We ran r²SCAN ΔSCF on HSE06 geometries on a Ge atom (bonded to 1 Si at 2.40 Å and 3 Ge at 2.44 to 2.45 Å; 9.0 Å into the Si0.25Ge0.75 from the interface) in a stack of SiO2 on relaxed Si0.25Ge0.75(001) (remark: atoms' shifts narrowly missed their lab check; one small model of the interface; the alloy is an ordered stand-in) and found that its core-level shift (CLS) of Ge 2p from its mean binding energy at interior sites of the Si$_{0.25}$Ge$_{0.75}$ is 0.00 eV. We ran rev-vdW-DF2 on the H elimination step Mo(N(CH$_{3}$)$_{2}$)4(ad) → Mo(CH$_{3}$NCH$_{2}$)(N(CH$_{3}$)$_{2}$)3(ad) + H(ad) on O-modified Mo(110) (4.6 O adatoms/nm²) (simulation cell of 1.75 nm² in the surface plane) and found that its C–H distance in the transition state, breaking bond is 1.50 Å, its imaginary frequency of the transition state (magnitude, rigid slab) is 1075 cm-1, its net QTAIM charge on the adsorbate in the transition state is -0.61 e and its zero-point vibrational energy correction to the forward reaction barrier is -0.14 eV. We ran RPBE//rev-vdW-DF2 on H atom transfer from adsorbed CH$_{2}$C(CH$_{2}$)NH$_{2}$ to the Si-terminated CoSi$_{2}$(111) surface, leaving CH$_{2}$C(CH$_{2}$)NH* (remark: not checked against measurements) and found that its ΔE of reaction with adsorbates at infinite separation is -0.02 eV. When F occupying the oxygen site in amorphous 1:2:1 In-Ga-Zn oxide (at an O site originally bonded to Ga at 1.83 Å, Zn at 1.91 Å, Ga at 1.97 Å, Fermi level at the conduction band minimum, against ½F2 and ½O2) is calculated with hybrid DFT (HSE06) (remark: a learned potential made the glass; not checked against measurements; one site in one model; may include the glass's own relaxation), the formation energy in charge state +1 is -0.47 eV. When an O atom (bonded to 2 Ga and 1 Zn at 1.84 to 2.01 Å) in In-Ga-Zn oxide (amorphous, 1:3:6 metal atomic ratio) (non-defective cell, melt-quench realization 1) is calculated with DFT (r2SCAN) (remark: such values missed their lab check; a learned potential made the glass), the C_Q (e²qQ/h) of ¹⁷O is 5.14 MHz and the asymmetry parameter of the nuclear quadrupole interaction is 0.64. When an In atom (neighbours O at 2.04, 2.09, 2.10, 2.18 and 2.26 Å; nearest metal In at 3.13 Å; 4.93 Å from the defect) at an O vacancy (charge +1; the missing O was bonded to 2 Ga and 1 Zn; nearest metals Ga at 1.8 Å, Ga at 2.0 Å, Zn at 2.5 Å, Zn at 3.1 Å and In at 3.3 Å) in a-InGaZnO$_{4}$ cooled at a rate of 270 × 10¹² K/s is calculated with HSE06 on r²SCAN geometries (remark: a learned potential made the glass; this form is never the stable one in HSE06), the local s spin magnetization inside the PAW sphere is 0.002 electrons, the p component of the local spin magnetization in the PAW sphere is 0.002 electrons and the d component of the site-projected spin magnetisation (PAW sphere) is 0.001 electrons. We ran hybrid DFT (HSE06) on N on O's site in amorphous Ga-Zn oxide (Ga:Zn = 5:1) (at an O site originally bonded to Ga at 1.84 Å, Ga at 1.92 Å, Ga at 1.96 Å) (remark: a learned potential made the glass; not checked against measurements, and a related check on crystals missed; a single hole may be bound too weakly; one site in one model) and found that its U_eff is 0.56 eV. We ran r²SCAN-D4//ωB97X-D3(BJ) on the gas-phase dissociative electron attachment e⁻ + Rh(C5Me5)(CO)2 → Rh(CO)2 + C5Me5⁻ (remark: not checked against measurements) and found that its thermochemical threshold E$_{th}$(0 K) is 2.47 eV. When C substituting for Sb ($\mathrm{C_{Sb}}$) in gallium(III) antimonide (q = -1, without phonon-carrier scattering) is calculated with r²SCAN + T-matrix and Boltzmann transport (remark: this method missed its lab check on dopants that give free carriers; the defect's scattering is probably a little low), the defect concentration n$_{d}$ that lowers κ$_{L}$ by 10% at 300 K is 1.2e+19 per cm³ and the defect concentration n$_{d}$ that lowers κ$_{L}$ by 50% at 300 K is 1.7e+20 per cm³. When a Sb substitutional ($\mathrm{Sb_{C}}$) in diamond (carbon) (spin magnetic moments of 0 and 1 μB in charge states +1 and 0, respectively) is calculated with hybrid DFT (HSE06) (remark: from an extrapolated curve; such barriers missed their lab check, and real ones can be far lower), the electron capture barrier E$_{b}$ (classical, CCD, initial charge state q = +1) is 0.05 eV. When gaseous TiF3(OMe2) (name: (dimethyl ether)trifluorotitanium) is calculated with ωB97M-V//ωB97X-D3(BJ) (remark: not checked against measurements), the adiabatic ionization potential is 7.09 eV. When an O atom (bonded to 3 In and 1 Ga; 3.89 Å from the defect) at an O vacancy holding one H (charge +1; as H on metal; the missing O was bonded to 1 In and 3 Ga; nearest metals Ga at 1.6 Å, Ga at 2.3 Å, In at 2.4 Å, Ga at 2.5 Å and Ga at 3.1 Å) in In-Ga-Zn oxide (amorphous, 1:3:2 metal atomic ratio) is calculated with LAK on r²SCAN geometries (remark: such values missed their lab check; a learned potential made the glass), the C_Q (e²qQ/h) of ¹⁷O is -2.56 MHz. When the fifth transition state in the aqueous cleavage of the Si-N bond of Si(NH2)2-NH in the ring Si(NH2)2NH(SiH2NH) (a cluster model of silicon nitride) by water (helped by H3PO4) (3 further explicit waters, etchant at 1 mol/L, associative path; at this point: Si-O breaks) is calculated with ωB97M-V/SMD//B3LYP-D4, the Wiberg bond index (WBI) for the Si-N bond to the departing group is 0.44, the charge of the central Si in Knizia's intrinsic atomic orbital scheme is 1.76 e and the leaving-nitrogen IAO charge is -0.96 e. We ran ωB97M-V/C-PCM//B3LYP-D4 on Si-N bond breaking by H$_{3}$PO$_{4}$(aq) in SiCN modeled as a Si(NH$_{2}$)$_{3}$-NHSi(CH$_{3}$)$_{3}$ cluster (associative alternative to the lowest reaction path identified, at 1 M etchant with 3 more explicit waters) (remark: this method missed its lab check; ωB97M-V's Si-N barriers are far below those from measured etch rates) and found that its activation free energy at 25 °C (largest rise from the reactants or any earlier minimum) is 47.4 kJ mol⁻¹. When hexagonal Mo$_{5}$Ge$_{3}$C in #193 (crystal structure from r2SCAN) is calculated with LAK, the v$_{F}$ (Fermi-surface average) is 3.41 ×10⁵ m/s. We ran rev-vdW-DF2 on the reaction Zn(C2H5)* + IrF6* → Zn(C2H5)F* + IrF5* on Ir(111) and found that its Ir–F distance in the transition state, breaking bond is 2.57 Å, its forming Zn-F bond distance at the TS is 1.92 Å, its imaginary frequency of the transition state (magnitude, rigid slab) is 151 cm-1, its net QTAIM charge on the adsorbate in the transition state is -0.86 e and its zero-point vibrational energy correction to the forward reaction barrier is -0.05 eV.